Computed values

PBEsol predicts that rhombohedral MgTa$_7$O$_{12}$ (#146) has a density of 9.34 g/cm³, an energy above competing phases of 33 meV/atom and a states at Fermi level of 0.43 per eV per atom.
Boltzmann equation in r²SCAN+U predicts that orthorhombic VF$_2$ (vanadium(II) fluoride) (#62) (temperature: 300) has a mean width of the phonons, as a share of their frequency, in r2SCAN+U at 300 K of 1.0 % and a share of the lattice thermal conductivity that is tunnelling between modes at 300 K by the Boltzmann equation in r2SCAN+U of 2.00 %.
r²SCAN gives SiP (Cm) a formation energy of -0.12 eV per atom. When SiP (Cmc21) is measured, the formation enthalpy is -62 kJ/mol, or -0.321 eV/atom (298 K, relative to white phosphorus).
r²SCAN gives rhombohedral Pb$_2$Hf$_7$O$_{16}$ (#148) a formation energy of -3.37 eV per atom.
HSE06 gives trigonal CaMg$_5$Bi$_4$ (#164) (temperature: 300) a lattice thermal conductivity in its best direction at 300 K by the Boltzmann equation in HSE06 of 1.27 W/(m K), a mean lattice thermal conductivity with one isotope of each element at 300 K by the Boltzmann equation in HSE06 of 1.24 W/(m K), a share of the heat-carrying phonons' scattering that is by four-phonon collisions at 300 K by the Boltzmann equation in HSE06 of 15.0 %, a free path beyond which half of the heat is carried at 300 K by the Boltzmann equation in HSE06 of 10.8 nm, a lattice thermal conductivity along a at 300 K by the Boltzmann equation in HSE06 of 1.21 W/(m K) and a lattice thermal conductivity along b at 300 K by the Boltzmann equation in HSE06 of 1.21 W/(m K).
r²SCAN predicts that orthorhombic In$_3$S$_4$ (#65) has a logarithmic mean energy of the phonons that couple in r2SCAN of 21.1 meV, a London penetration depth without defects in r2SCAN of 56 nm, a coherence length without defects in r2SCAN of 6440 nm and a product of λ and the phonons' mean square energy in r2SCAN of 198 meV².
Boltzmann equation in PET-MAD, on a structure that the potential relaxed and DFT didn't predicts that orthorhombic ZnBe$_2$O$_3$ (#44) (temperature: 300) has a share of the lattice thermal conductivity that is tunnelling between modes at 300 K by the Boltzmann equation in a learned potential of 0.58 %, a share of the heat-carrying phonons' scattering that is by four-phonon collisions at 300 K by the Boltzmann equation in a learned potential of 3.8 %, a free path beyond which half of the heat is carried at 300 K by the Boltzmann equation in a learned potential of 118.7 nm, a lattice thermal conductivity along a at 300 K by the Boltzmann equation in a learned potential of 52.66 W/(m K), a lattice thermal conductivity along b at 300 K by the Boltzmann equation in a learned potential of 29.85 W/(m K) and a lattice thermal conductivity along c at 300 K by the Boltzmann equation in a learned potential of 36.36 W/(m K).
PBEsol gives orthorhombic Zr$_3$Os$_2$AuSb$_3$ (#44) a bulk modulus of 148 GPa.
r²SCANh predicts that monoclinic Zn$_2$I$_5$Cl (#11) has a static dielectric constant of 6.3.
HSE06 gives Ra4Ba4PtHf7O24 (P-43m) a calculated band gap with spin-orbit coupling of 3.50 eV.
r²SCAN+rVV10 gives the 1T-palladium ditelluride(0001) surface a work function of 4.88 eV.
r²SCAN gives orthorhombic PbPt$_2$O$_6$ (#60) a bulk modulus of 199 GPa.